First-principles data

compound  system  functional  remark  XPS chemical shift of C 1s with respect to C bonded to 3 H and one Si in gaseous (dimethylamino)trimethylsilane [eV]
α-cristobalite SiO2(101) with 4.9 single silanols per nm²  C atom (in C3H8Si; bonded to 3 H and Si; one of 2 alike) of the adsorbed product of the step O-SiMe3* + H → O-SiMe2(CH2)* + H2 (earlier: SiMe3(NMe2) binds at O-H and loses NMe2 as HNMe2), coverage 0.61 per nm²  HSE06 ΔSCF on r²SCAN+rVV10 geometries  not checked against measurements; the product may have lower forms  0.04